At the r2SCAN+rVV10 level, AgBaPd2Sr (space group C2) shows an average DOS within approximately ±0.4 eV of the Fermi level of 0.368 states/eV per atom and an enthalpy of mixing ΔH_mix from the Immm end members Sr2Pd2Ag and Ba2Pd2Ag of 6.272 meV per atom.

According to r2SCAN+D4, AgAuCa2P2 (space group C2/m) has an average DOS within approximately ±0.4 eV of the Fermi level of 0.118 states/eV per atom.